First-principles data

Co6IrPt (P-6m2)
functional: DFT-r2SCAN
site moments (Ir): 0.74 μB
site moments (Pt): 0.42 μB

Sr2TiNbO6 (P4/mmm)
functional: r2SCAN+U
site moments (Ti): 0.13 μB
site moments (Nb): 0.04 μB

LiCu3MnTe4 (P-43m)
functional: DFT-r2SCAN
site moments (Cu): -0.13 μB
site moments (Mn): 3.86 μB
site moments (Te): -0.09 μB

Sr2La4Mg2RuO12 (P4/nmm)
functional: DFT-r2SCAN
site moments (Ru): 1.09 μB

Cs3TiBr6 (C2/c)
functional: r2SCAN+U+rVV10
site moments (Ti): 0.89 μB

Hf3ZrZn8 (P3m1)
functional: DFT-r2SCAN
site moments (Zr): 0.73 μB

TiNiP (P-62m)
functional: DFT-r2SCAN
site moments (Ti): 0.27 μB
site moments (Ni): 0.09 μB

TlCuFeBr5 (C2/c)
functional: r2SCAN+U+rVV10
site moments (Cu): 0.44 μB
site moments (Fe): 3.61 μB

Cs4OsH6 (Im-3m)
functional: r2SCAN+rVV10
site moments (Os): 0.20 μB

Rb2WF7 (Pmn21)
functional: r2SCAN+U
site moments (W): 0.47 μB

BaUS3 (Imma)
functional: r2SCAN+rVV10
site moments (U): 1.87 μB

BaCrF7 (P2_1/c)
functional: r2SCAN+U
site moments (Cr): 1.29 μB